DFT results

- Ni8GeSi7 [No. 2], B at an interstitial site: r²SCAN (remark: sensitive to the k-mesh) binding energy of a single interstitial B atom -2.05 eV
- WMo [No. 227], B at an interstitial site: r²SCAN binding energy of a single interstitial B atom -1.90 eV, ΔV on adding one B atom 10.2 Å3, ΔM_tot of the cell on adding one B atom 0.00 μ_B
- Cu7Si [No. 225], B at an interstitial site: r²SCAN binding energy of a single interstitial B atom -1.81 eV, ΔV on adding one B atom 10.8 Å3, ΔM_tot of the cell on adding one B atom 0.00 μ_B
- CaMg4Au2 [No. 136], B at an interstitial site: r²SCAN binding energy of a single interstitial B atom -1.95 eV, ΔV on adding one B atom 10.0 Å3, ΔM_tot of the cell on adding one B atom 0.00 μ_B
- Nb8Ni2PdSb4 [No. 121], B at an interstitial site: r²SCAN binding energy of a single interstitial B atom -0.94 eV, ΔV on adding one B atom 11.9 Å3, ΔM_tot of the cell on adding one B atom 0.00 μ_B
- iridium monoboride (IrB) [No. 187], B self-interstitial: r²SCAN (remark: with the framework broken) binding energy of a single interstitial B atom -1.70 eV
- Co10GaB3 [Fm-3m], interstitial B: r²SCAN binding energy of a single interstitial B atom -0.08 eV, ΔV on adding one B atom 1.5 Å3, ΔM_tot of the cell on adding one B atom -2.53 μ_B
- MgZr4N5 [No. 87], B at an interstitial site: r²SCAN binding energy of a single interstitial B atom -4.17 eV, ΔV on adding one B atom 12.7 Å3, ΔM_tot of the cell on adding one B atom 0.00 μ_B
- Ti3SiN [No. 63], B at an interstitial site: r²SCAN binding energy of a single interstitial B atom -1.45 eV, ΔV on adding one B atom 8.8 Å3, ΔM_tot of the cell on adding one B atom 0.00 μ_B
- MgZn4Te5 [No. 156], B at an interstitial site: r2SCAN+rVV10 (remark: with the framework broken) binding energy of a single interstitial B atom -3.89 eV
- CoAl3 [No. 12], B at an interstitial site: r²SCAN (remark: with the framework broken) binding energy of a single interstitial B atom -0.99 eV
- MnFe14Si [No. 65], B at an interstitial site: r²SCAN binding energy of a single interstitial B atom -0.59 eV, ΔV on adding one B atom 8.7 Å3, ΔM_tot of the cell on adding one B atom -0.33 μ_B
- PdPt8 [I4/mmm], interstitial B: r²SCAN binding energy of a single interstitial B atom 0.53 eV, ΔV on adding one B atom 8.7 Å3, ΔM_tot of the cell on adding one B atom -3.72 μ_B
- EuNiIn5 [P4/mmm], interstitial B: r²SCAN binding energy of a single interstitial B atom -1.73 eV, ΔV on adding one B atom 8.4 Å3, ΔM_tot of the cell on adding one B atom 0.00 μ_B
- HgCdTeSe [R3m], interstitial B: r2SCAN+rVV10 binding energy of a single interstitial B atom -2.35 eV, ΔV on adding one B atom 5.3 Å3, ΔM_tot of the cell on adding one B atom 0.00 μ_B
- Mg6In2N [No. 123], B at an interstitial site: r²SCAN binding energy of a single interstitial B atom -1.83 eV, ΔV on adding one B atom 11.5 Å3, ΔM_tot of the cell on adding one B atom 0.00 μ_B